PBEsol, from the optical spectrum predicts that In<sub>3</sub>Se<sub>4</sub> [R-3m, #166] (wavelength: 633, thickness: 10) has a plasma energy of the free electrons of 3.41 eV.